Simulation summary

With RPBE//rev-vdW-DF2, we obtain for the dissociation of adsorbed NH3 into adsorbed NH2 and H on C2H5-precovered Ru(0001) (5.9 C2H5 per nm²) (A = 1.02 nm²) an Ea,rev (from separately adsorbed products) of 1.28 eV, an ETS − E(gas-phase reactant) of 1.53 eV and a coverage-induced shift of the transition-state energy from its clean-surface value, both relative to the gas phase of 0.81 eV.